Simulation summary

MgPSe3, Si substituting for P in a sheet, 7.14% Si | r2SCAN+D4 (remark: doubtful: the moment doesn't fit the electron count, so bands are partly filled on this k-mesh) | total spin magnetic moment of the cell: 0.500 μ_B | maximum local spin moment: 0.033 μ_B
ZrVMo₂N₄ [P2/m] | HSE06 | calculated electronic band gap: 0.00 eV
FeIr₂Rh [I4̄m2], (100) facet, t_film = 5.6 Å | optB88-vdW | work function: 5.06 eV
BaEr₂NiO₅ [Immm], (100) facet, t_film = 3.7 Å | PBEsol | E_surf: 1.01 J/m^2
Y8BiTe4Se3 [R-3m], Br substituting for Se, 1 in 6 | r2SCAN | a-axis length: 8.545 Å | unit-cell edge length c: 21.07 Å | mean distance between the dopant and its 6 nearest neighbours: 3.128 Å | change in cell volume per atom: 0.643 %
SnCSi₆ [I2₁2₁2₁] | PET-MAD-S 1.6 (machine-learned potential) | incompressibility: 93 GPa
W₃Te₄, film, in (101̄1) orientation,, ca. 14 Å thick, outermost tellurium exchanged for selenium | HSE06 | calculated electronic band gap: 0.00 eV
RuRhPt2Co2Al6 [I4mm] | WC (remark: doubtful: it includes the strain energy of another functional's geometry) | ΔE_f: -0.82 eV/atom
Cs₃YF₆ [P1̄], Se replacing F (site 1 of 3), substitution level 1/18 | r2SCAN | total spin magnetic moment of the cell: 0.999 μ_B | maximum local spin moment: 0.524 μ_B
As₂S₅ [C2/c], Se replacing S (site 2 of 3), 10% Se doping | AK13 | calculated width of the largest electronic gap close to E_F: 1.841 eV | calculated occupied-unoccupied gap: 1.841 eV; vs experiment: undoped As2S5 (amorphous): optical gap = 2.2 eV (optical absorption edge)
Zn₃S₂Se [Cmc2₁], (110) facet, t_film = 11.3 Å | HSE06 | calculated smallest direct gap: 3.366 eV
Cs₂PdH₄ [P4₂/mnm], (100) facet, t_film = 9.2 Å | PBEsol | ionisation energy: 4.25 eV
FeSi-type PdAl | TM | D(E) averaged from about 0.4 eV below to about 0.4 eV above E_F: 0.278 states/eV per atom
MgHg4STe4 [I-4m2] | PBEsol | shear modulus (VRH average): 12.76 GPa | modulus of elasticity (Hill average): 34.84 GPa | c11: 67.31 GPa | c12: 26.35 GPa | c13: 37.52 GPa | c33: 50.82 GPa
ceria (CeO2) [Fm-3m] | HSEsol | calculated electronic band gap: 3.58 eV; vs experiment: band gap = 3.2 eV (approximate value)
TiTaW₂ [F4̄3m] | EAM (force field) | shear modulus (VRH average): 93.62 GPa | modulus of elasticity (Hill average): 243.7 GPa | c11: 294.0 GPa | c12: 159.7 GPa | c44: 117.0 GPa | Poisson's ratio from the Hill-averaged bulk and shear moduli: 0.301
YZn₃, film, in (001) orientation,, ca. 10 Å thick, outermost zinc exchanged for mercury | r2SCAN | D(E) averaged from about 0.2 eV below to about 0.2 eV above E_F: 0.462 states/eV per atom
VW₂Si₆ [I4/mmm], (110) facet, t_film = 4.5 Å | r2SCAN | average nearest-neighbour interatomic distance: 2.504 Å | slab thickness between the outermost nuclei: 2.465 Å | minimum interatomic distance: 2.466 Å
Al3InGa2Te6 [Cm] | LDA | V/N: 25.0 Å³/atom
YSc₂ZrSb₂ [I4mm], (100) facet, t_film = 4.2 Å | HSE06 (remark: doubtful: it includes the strain energy of another functional's geometry) | E_surf: 1.27 J/m^2
Pb4SnS4Se [Cm] | LDA (remark: doubtful: the gap is so narrow that the bands may be inverted) | hole conductivity effective mass (directional harmonic mean): 0.123 m_0
TaTi₄WRu₆ [Imm2] | PET-OMat-S (machine-learned potential) | polycrystalline transverse sound velocity: 2.722 km/s | elastic Debye temperature θ_D: 369.6 K
In₂Te [C2/m], (001) facet, t_film = 6.2 Å | r2SCAN | work function: 3.67 eV
PuAl4 [Imma] | PBEsol (remark: not the ground state) | net magnetic moment μ: 1.10 μ_B/atom